HISS run on CaNi2P4(010) surface (Fddd), slab thickness = 11.5 Å finished: calculated band gap = 0.00 eV